When the Ta$_\text{Zr}$ defect in orthorhombic HfNZr (Pmn2$_1$, orthorhombic) (1/8 substitution) is calculated with LDA (remark: doubtful: it includes the strain energy of another functional's geometry), the ΔE$_{sub}$ is 0.58 eV.
When Au substituting for Li in LiSb (P4/mmm) (1 in 16) is calculated with PET-OMAD-S (machine-learned potential), the ΔE$_{sub}$ is 1.29 eV.
We ran PBE on P substituting for Sn (10-fold site) in Au2CdHfSn2 (R3m) (1 in 8) and found that its ΔE$_{sub}$ is 0.39 eV.
When the Zn$_\text{Co}$ defect (next to 6 Co, 1 Ge and 6 Si) in rhombohedral Co$_4$GeSi$_3$ (R3, rhombohedral) (1/16 substitution) is calculated with PBE, the ΔE$_{sub}$ is 2.19 eV.
We ran PBEsol on the Sb$_\text{Ge}$ defect in rhombohedral Co$_3$GePdSi$_3$ (R3, rhombohedral) (1/4 substitution) and found that its ΔE$_{sub}$ is 1.54 eV.
When Sb substituting for Os in Ba2LiOsO6 (Fm-3m) (1 in 4) is calculated with PET-MAD-S 1.6 (machine-learned potential), the ΔE$_{sub}$ is -0.47 eV.
When Au substituting for Ni in Y2PtNiBi2 (R3m) (1 in 4) is calculated with PBE, the ΔE$_{sub}$ is 0.08 eV.
We ran PET-MAD-S 1.6 (machine-learned potential) on the Ga$_\text{Si}$ defect (site 4 of 5) in orthorhombic Ge$_2$Si$_5$Sn$_5$ (Pmm2, orthorhombic) (1/10 substitution) and found that its ΔE$_{sub}$ is -0.15 eV.